{"compound": "orthorhombic Al4As3Sb", "space_group": "Pmm2, orthorhombic", "system": "-0.5% biaxial strain in the (001) plane", "method": "r2SCAN", "strain energy Es [meV atom⁻¹]": 0.430, "average in-plane stress (σxx + σyy)/2 (tensile > 0) [GPa]": -0.562}
{"compound": "Na2CaHfTe4", "space_group": "P2/m", "system": "-0.8% biaxial strain in the (001) plane", "method": "r2SCAN", "strain energy Es [meV atom⁻¹]": 0.879, "average in-plane stress (σxx + σyy)/2 (tensile > 0) [GPa]": -0.582}